crystal & case & functional & remark & result \\
\hline
β-Si3N4(0001) with 6.0 NH2 and 6.0 NH per nm² & band of the antisymmetric C-H stretch of CH3 bonded to N (the higher in wavenumber of 2 such; one mode per cell) at the reacting site after the step N-H* + Hf(NEtMe)4 → N-Hf(NEtMe)3* + HNEtMe, 1.5 nm² cell & PBEsol & such values missed their lab check in r2SCAN+rVV10; the product may have lower forms & harmonic frequency 2985 cm^-1 \\
Si$_{36}$F$_8$O$_{68}$ model of FSG (SiOF) containing 7 atom % F & one triplet O2 molecule, at one cell's lowest site, centred 3 Å from the nearest atom of the undisturbed glass, closest contact O to O 3.08 Å, at rest & r2SCAN+rVV10 & the glass is a bond-switching model; the search can miss sites where the gas takes an electron or reacts & QTAIM charge of the molecule -0.01 e; retained fraction of the free molecule's spin moment, m/m$_{free}$ 0.99; molecular bond distance d$_{mol}$ 1.225 Å; displacement of the most displaced atom of the amorphous host 0.15 Å; distortion energy of the glass matrix 0.00 eV \\
near-interface oxygen vacancy in a-Al$_2$O$_3$/a-In$_3$GaZn$_2$O$_8$ & 1.4 Å into the amorphous Al2O3 from interface 2, total charge +1, reaction: H in the O vacancy → the vacancy + H on a nearby anion & HISS + transition-state theory with a kT/h prefactor & one path at one site in one model; not checked against measurements & log10 k$_f$ (k$_f$ in s⁻¹, ZPE-corrected) at 125 °C -14.6; log10 k$_f$ (k$_f$ in s⁻¹, ZPE-corrected) at 400 °C -3.2 \\
pristine Cu(111) & reaction AlMe3 → AlMe2* + Me* (AlMe3 = trimethylaluminium), 0.88 nm² cell & rev-vdW-DF2//r2SCAN+rVV10 & r2SCAN+rVV10 missed its lab check on barriers; a lower path may exist & activation energy E$_a$ referenced to the adsorbed state 0.18 eV; E$_{TS}$ relative to the separated reactants -0.56 eV \\